Calculated properties

γ′-V2O5 (Pnma), wavelength: 248, thickness: 2000, diameter: 80, bias: 5, gap: HSE06, bands: semilocal | HSE06, without spin-orbit coupling | computed photodiode E_g 3.01 eV
Ga6GeAs4TeSe4 (P1), wavelength: 580, thickness: 500, diameter: 5, bias: 0, gap: HSE06, bands: semilocal | HSE06, with r2SCAN's spin-orbit correction | computed photodiode E_g 1.21 eV
CsGaSb2 (Pna21, no. 33), wavelength: 670, thickness: 2000, diameter: 20, bias: 3, gap: HSE06, bands: semilocal | HSE06, with r2SCAN's spin-orbit correction | computed photodiode E_g 1.70 eV
zinc-blende cadmium(II) selenide, wavelength: 630, thickness: 500, diameter: 5, bias: 0, gap: HSE06, bands: semilocal | HSE06, with r2SCAN's spin-orbit correction | computed photodiode E_g 1.36 eV
TlInAl2As4 (I-4, no. 82), wavelength: 630, thickness: 600, diameter: 10, bias: 0.5, gap: HSE06, bands: semilocal | HSE06, with r2SCAN's spin-orbit correction | computed photodiode E_g 1.06 eV
orthorhombic lanthanum indium oxide, wavelength: 213, thickness: 1200, diameter: 40, bias: 3, gap: HSE06, bands: semilocal | HSE06, with r2SCAN's spin-orbit correction | computed photodiode E_g 4.34 eV
zinc-blende aluminum monophosphide (F-43m, no. 216) | HSE06, without spin-orbit coupling | computed photodiode E_g 2.29 eV
Hf2ZrO3N2 (Cmcm, no. 63), wavelength: 248, thickness: 2000, diameter: 50, bias: 3, gap: HSE06, bands: semilocal | HSE06, with r2SCAN's spin-orbit correction | computed photodiode E_g 4.43 eV
Bi2MoO6 (Aea2, no. 41) | HSE06, with r2SCAN's spin-orbit correction | computed photodiode E_g 3.49 eV
ThSn2O6 (C2/m, no. 12), wavelength: 248, thickness: 2000, diameter: 80, bias: 5, gap: HSE06, bands: semilocal | HSE06, with r2SCAN's spin-orbit correction | computed photodiode E_g 4.47 eV
Ga4Se3S (P63/mmc), wavelength: 405, thickness: 500, diameter: 20, bias: 1.2, gap: HSE06, bands: semilocal | HSE06, with r2SCAN's spin-orbit correction | computed photodiode E_g 1.97 eV
MgGe4S2 (R-3m, no. 166), wavelength: 850, thickness: 1500, diameter: 30, bias: 3, gap: HSE06, bands: hse06, shift: 0.22 | HSE06, with r2SCAN's spin-orbit correction and a shift set by hand (remark: with an input set by hand) | computed photodiode E_g 1.35 eV